First-principles data

Y$_{6}$GaTe$_{3}$Se$_{2}$ in C2/m by r2SCAN+rVV10 -> interband imaginary permittivity ε″ at 0.5 eV 13, interband imaginary permittivity ε″ at 0.75 eV 5.0, interband imaginary permittivity ε″ at 1 eV 7.7, interband imaginary permittivity ε″ at 1.25 eV 8.6, interband imaginary permittivity ε″ at 1.5 eV 9.4, interband imaginary permittivity ε″ at 2 eV 6.7
LaMn$_{2}$AsN$_{2}$ in P2$_{1}$/m by r²SCAN -> ρλ along the worst axis 746 ×10⁻¹⁶ Ω m²